First-principles data

crystal, case, functional, smallest Wiberg index between tantalum and a coordinated carboxyl oxygen, Ta–O(ligand carboxyl) Wiberg bond order (max.), Wiberg index of the tantalum–oxo bond, lowest Wiberg index between tantalum and a hydroxo ligand, greatest Wiberg bond index from Ta to a hydroxido ligand
[TaO(C2O4)(OH)3]²⁻ in aqueous solution, "distorted octahedral, singlet, ligand bound by 2 carboxyl O; ligand, in any protonation state: oxalate", ωB97M-V/SMD//B3LYP-D4 with no outer waters, 0.27, 0.40, 1.61, 0.74, 0.76